harmonic transition-state theory on r2SCAN+rVV10//rev-vdW-DF2 gives the surface reaction CH3OH_ads → CH2OH_ads + H_ads on Ru(10-15) with 8.9 × 10¹⁴ cm⁻² of preadsorbed O (1.35 nm² surface supercell) (remark: the same calculation in rev-vdW-DF2 missed its lab check on clean surfaces' barriers; the layer rearranges into a higher form than its reference, and a lower one may exist; the search may have missed a lower arrangement of the layer) a 200 °C forward rate constant, log10(k/s⁻¹) of 0.5, a 300 °C forward rate constant, log10(k/s⁻¹) of 2.5, a 400 °C forward rate constant, log10(k/s⁻¹) of 3.8 and a common logarithm of the rate constant of the back reaction in s⁻¹ per site, at 300 °C and unit coverages of 6.9.

r2SCAN+rVV10//rev-vdW-DF2 predicts that HF adsorbed on CsCl-type RuSi(110), Ru/Si termination, F precoverage 12.3 nm⁻² (0.97 nm² surface supercell) (remark: the same calculation in rev-vdW-DF2 missed its lab check on clean surfaces; the surface itself rearranges; the layer rearranges into a lower form than its reference; the layer has a lower arrangement that the search missed; may include a further rebuilding of the surface) has a surface binding energy of the adsorbate, Eb (negative if bound) of -0.43 eV and a shift in adsorption energy vs. the clean surface (positive if weaker) of -0.23 eV.

optB88-vdW on rev-vdW-DF2 geometries gives an ordered monolayer of the phosphonic acid C11H25O3P (R-PO(OH)2 → RPO3H* + H*, R = undecyl, H* on a surface anion) on clean GaN(10-10) surface (remark: this kind of calculation missed its lab check; at one density or more, protons moved, so the layer isn't quite the equation's product) a coverage Γ of lowest E per molecule (tested at 2.43, 3.04 and 4.06) of 3.04 molecules/nm².

r2SCAN+rVV10 predicts that the band of the bend of CH bonded to two C (mixed with the C-C stretch of CH bonded to two C; the highest in wavenumber of 9 such; one mode per cell) at the reacting site after the step Si-H* + SiPh(OMe)3 → Si-SiPh(OMe)2* + MeOH on Si(100)-(2×1)-H phase with all dimers doubly occupied as H–Si–Si–H (1.2 nm² supercell) (remark: the product may have lower forms) has a harm. freq. of 1511 1/cm and a vibrational wavenumber in the harmonic approximation with hydrogen exchanged for deuterium of 1375 1/cm.

RPBE on r2SCAN geometries predicts that W migration by the vacancy mechanism in MoP (space group P-6m2) (on Mo's site, paired with a vacancy of Mo, rich limits set by the pure elements or spontaneous vacancies, ignoring other compounds) (remark: the same calculation in r2SCAN missed its lab check; a structure wasn't relaxed in its final electronic state; diffusion in real samples may be far faster) has a Q with thermal equilibrium vacancies (Mo-rich limit) of 6.17 eV and a Q with thermal equilibrium vacancies (P-rich limit) of 4.91 eV.

harmonic transition-state theory on optB88-vdW//rev-vdW-DF2 gives the reaction AlH(iPr-amd)* → Al(iPr-amd)* + H* on Al-terminated Ni2Al3(10-11) (iPr-amd: N,N'-diisopropylacetamidinate) (remark: the same calculation in rev-vdW-DF2 missed its lab check on barriers) a 200 °C forward rate constant, log10(k/s⁻¹) of 6.7, a 300 °C forward rate constant, log10(k/s⁻¹) of 8.4, a 400 °C forward rate constant, log10(k/s⁻¹) of 9.6 and a common logarithm of the rate constant of the back reaction in s⁻¹ per site, at 300 °C and unit coverages of 10.7.

r2SCAN on r2SCAN+rVV10 geometries gives a Cl atom (bonded to 3 F, and to O of the surface) of intact adsorbed ClF3 on pristine anatase TiO2(101) (coverage 0.86 × 10¹⁴ cm⁻²) (remark: at best metastable, as a reacted form is lower; less sure, as electrons probably drifted into a level that the hole pulls down) a Bader charge of Cl with the core hole (hole charge included) of 1.12 e and a Bader electrons gained by the adsorbate upon core-hole creation (overestimates the charge transfer) of 0.57.

RPBE//rev-vdW-DF2 gives (CH3)3CNH2/Al3Ta(110) (Al-terminated, Al precoverage 17.2 nm⁻²) (1.4 nm² surface supercell) (remark: the same calculation in rev-vdW-DF2 missed its lab check on clean surfaces) a surface binding energy of the adsorbate, Eb (negative if bound) of -0.28 eV and a shift in adsorption energy vs. the clean surface (positive if weaker) of 0.16 eV.